With TASK, we obtain for Zn-on-Hf substitutional defect near the amorphous HfO2/amorphous InGa3Zn2O8 heterointerface (distance to interface 2 = 0.9 Å, in a-HfO2, O coordination number 6) (remark: one site in one model; a metastable level in HSE06; the glass itself may hold the carrier; the same calculation in HSE06 missed its lab check) a (-1/-2) charge transition level above the a-InGa3Zn2O8 VBM of 0.53 eV.

With r2SCAN, we obtain for N-on-O substitutional defect near the amorphous Al2O3/amorphous InGa3Zn2O8 heterointerface (at a depth of 6.3 Å in amorphous InGa3Zn2O8 from interface 1) (remark: one site in one model; the glass itself may hold the carrier; includes a wider rearrangement of the stack; an unsure charge correction; the same calculation in HSE06 missed its lab check) a (+5/+4) charge transition level above the a-InGa3Zn2O8 VBM of 0.97 eV.